DFT results

1. Co2FeAl (Fm-3m, no. 225), Pt on the Co site, 1 out of 16: PBEsol net spin moment of the cell 40.27 μB, largest spin moment on one atom 2.781 μB
2. iron chromite (Cmcm, no. 63), neutral vacancy on the Cr sublattice, 42-atom simulation cell: r2SCAN+rVV10 (remark: doubtful: the moment doesn't fit the electron count, so bands are partly filled on this k-mesh) net spin moment of the cell 3.278 μB, largest spin moment on one atom 3.771 μB
3. Ba3MnGe2O8 (P-3m1, no. 164), neutral Mn-on-Ge antisite defect, 28-atom simulation cell: LDA+U net spin moment of the cell 13 μB, largest spin moment on one atom 4.521 μB
4. RbCuO (I4/mmm, no. 139), Sr on the Rb site, 1 out of 12: HSE06 (remark: doubtful) net spin moment of the cell 0.250 μB, largest spin moment on one atom 0.007 μB
5. Hf3Sn2S3Se7 (P3m1, no. 156), neutral vacancy on the S sublattice (site 2 of 3), 45-atom simulation cell: r2SCAN+rVV10 (remark: doubtful: the moment doesn't fit the electron count, so bands are partly filled on this k-mesh) net spin moment of the cell 1.38 μB, largest spin moment on one atom 0.222 μB
6. pyrite-type PbO2 (Pa-3), Ir substituting for Pb, 1 in 8: BEEF-vdW (remark: doubtful: the moment doesn't fit the electron count, so bands are partly filled on this k-mesh) net spin moment of the cell 1.469 μB, largest spin moment on one atom 0.842 μB
7. ScRhZn4 (F-43m, no. 216), Nb on the Sc site, 1 out of 4: optB88-vdW net spin moment of the cell 1.998 μB, largest spin moment on one atom 0.965 μB
8. chalcopyrite silver indium telluride, Gd on the Ag site, 1 out of 8: r2SCAN (remark: doubtful) net spin moment of the cell 7.799 μB, largest spin moment on one atom 6.926 μB
9. Na2Te3Mo3O16 (C2, no. 5), neutral vacancy on the O sublattice (site 6 of 8), 24-atom simulation cell: r2SCAN net spin moment of the cell 0.000 μB
10. cubic rubidium magnesium chloride, Cu on the Mg site, 1 out of 7: PBEsol net spin moment of the cell 1 μB, largest spin moment on one atom 0.531 μB
11. double perovskite NaLa2RuO6, Mg on the Na site, 1 out of 4: optB88-vdW (remark: not the ground state) net spin moment of the cell 11 μB, largest spin moment on one atom 1.781 μB
12. ordered Hg0.5Zn0.5Te (P63mc, no. 186), Ga on the Zn site, 1 out of 8: r2SCAN (remark: doubtful: the moment doesn't fit the electron count, so bands are partly filled on this k-mesh) net spin moment of the cell 0.669 μB, largest spin moment on one atom 0.155 μB